Simulation summary

Task: estimate the r²SCAN result for AlGaCs₂Se₄ [No. 5].
Answer: formation energy -1.28 eV/atom

Task: estimate the HSE06 result for PbAl₂O₄ (lead aluminate) [No. 1].
Answer: calculated band gap 5.06 eV

Q: What does r²SCAN give for the AcLu₂S₄ (130) surface [No. 63]?
A: The surface energy is 0.68 J/m2.

Q: What does r²SCAN give for the Th₄Si₃Bi (011̄8) surface [No. 166]?
A: The adsorption energy of whole NH3 in r2SCAN is -1.10 eV.

Task: estimate the RPBE result for the PuNi3-type Ni₃Pr (0001) surface.
Answer: adsorption energy of O by RPBE -0.96 eV

Task: estimate the r²SCAN result for the Mn₃MgBa₈O₁₂ (011) surface [No. 6] (remark: on the MgMnO2 side of (011), next to Ba and O).
Answer: energy of H2's fragments side by side in r2SCAN -0.43 eV

Q: What does r²SCAN give for Ba₂YTaO₆ (barium yttrium tantalate) [No. 225]?
A: The volume is 15.1 Å³/atom.

Task: estimate the r²SCAN result for Al₁₇AgBa₇Se₃₂ [No. 1].
Answer: density 4.07 g/cm³, energy above competing phases 30 meV/atom and cohesive energy 4.20 eV/atom

Task: estimate the HSE06+D3 result for MgCs₂GeSe₄ [No. 134].
Answer: formation energy -1.09 eV/atom

Q: What does r2SCAN+rVV10 give for RbSnTe2 [I-42m]?
A: The calculated band gap is 0.18 eV.

Q: What does r²SCAN give for the (112) surface of AcNiGe [I41md]?
A: The adsorption energy of whole CH4 in r2SCAN is -0.16 eV.

Task: estimate the r2SCANh result for Ti₁₅Ca₁₆TeO₄₈ [No. 2] (no spin).
Answer: formation energy -3.36 eV/atom

Q: What does r2SCAN+rVV10 give for W₄Mg₃Se₄S₄Cl₆ [No. 143]?
A: The density is 5.37 g/cm³, the energy above competing phases is 19 meV/atom and the cohesive energy is 4.69 eV/atom.

Experimentally, Nb2N (hexagonal close-packed, P63/mmc) has a density of 8.31 g/cm³.
Task: estimate the r²SCAN result for Nb₂N (niobium subnitride) [No. 164].
Answer: density 8.08 g/cm³, cohesive energy 6.80 eV/atom and states at Fermi level 0.398 per eV per atom

Task: estimate the r2SCAN+rVV10 result for the SnInMgAs₃ (107) surface [No. 44] (remark: may be polar).
Answer: surface energy 0.83 J/m2

Q: What does r²SCAN give for an interstitial H atom in Al₂Ru₂Si [No. 107]?
A: The binding energy of one added H atom is -1.01 eV, the volume that one added H atom takes up is 4.7 Å³ and the change of the cell's net moment with one H atom added is 1.03 μB.